First-principles data

MACE-MPA-0 (machine-learned potential) gives Ir2NiRu5Cu4 in Cm a speed of sound (shear waves, polycrystal) of 2.941 km s⁻¹ and an elastic Debye temperature θ$_{D}$ of 412.3 K.
PET-OMat-S (machine-learned potential) gives Ir$_{4}$Cu$_{3}$Pd in C222, orthorhombic a speed of sound (shear waves, polycrystal) of 2.372 km s⁻¹ and an elastic Debye temperature θ$_{D}$ of 330.9 K.
MACE-MPA-0 (machine-learned potential) predicts that K2Y2Si2SeS7 in P1 has a speed of sound (shear waves, polycrystal) of 2.134 km s⁻¹ and an elastic Debye temperature θ$_{D}$ of 238.5 K.
PET-OMAD-S (machine-learned potential) gives K$_{2}$NaH$_{3}$Cl$_{6}$ in C2/m, monoclinic a speed of sound (shear waves, polycrystal) of 1.400 km s⁻¹ and an elastic Debye temperature θ$_{D}$ of 155.9 K.
PET-OMAD-S (machine-learned potential) gives ordered Hf$_{0.5}$Zr$_{0.5}$TiAs in Cmcm, orthorhombic a speed of sound (shear waves, polycrystal) of 2.687 km s⁻¹ and an elastic Debye temperature θ$_{D}$ of 347.3 K.
PET-OMat-S (machine-learned potential) predicts that Zr$_{4}$RuPt$_{3}$Ge$_{4}$ in Pm, monoclinic has a speed of sound (shear waves, polycrystal) of 2.610 km s⁻¹ and an elastic Debye temperature θ$_{D}$ of 336.0 K.
PET-OMat-S (machine-learned potential) gives ZrTi$_{3}$PdAu in I4/mmm, tetragonal (remark: doubtful: it relaxed to a cell whose proportions differ from the given one's by over 8%) a speed of sound (shear waves, polycrystal) of 2.031 km s⁻¹ and an elastic Debye temperature θ$_{D}$ of 261.1 K.
CHGNet 0.3.0 (machine-learned potential) gives ordered WAl$_{0.25}$In$_{0.75}$O$_{4}$ in P$\bar{1}$, triclinic a speed of sound (shear waves, polycrystal) of 2.574 km s⁻¹ and an elastic Debye temperature θ$_{D}$ of 374.0 K.
DFT-PBEsol gives HgZn2SSe2 in Imm2 a speed of sound (shear waves, polycrystal) of 1.947 km s⁻¹ and an elastic Debye temperature θ$_{D}$ of 228.0 K.
MACE-MPA-0 (machine-learned potential) predicts that Nb$_{8}$Mo$_{6}$FeNi in Fmmm, orthorhombic has a speed of sound (shear waves, polycrystal) of 2.900 km s⁻¹ and an elastic Debye temperature θ$_{D}$ of 381.9 K.
MACE-MPA-0 (machine-learned potential) gives MgNi$_{6}$AsP$_{3}$ in Amm2, orthorhombic a speed of sound (shear waves, polycrystal) of 2.567 km s⁻¹ and an elastic Debye temperature θ$_{D}$ of 372.9 K.
DFT-r2SCAN gives ordered Ba$_{0.5}$Sr$_{0.5}$MgIn$_{3}$ in C222, orthorhombic a speed of sound (shear waves, polycrystal) of 2.276 km s⁻¹ and an elastic Debye temperature θ$_{D}$ of 244.7 K.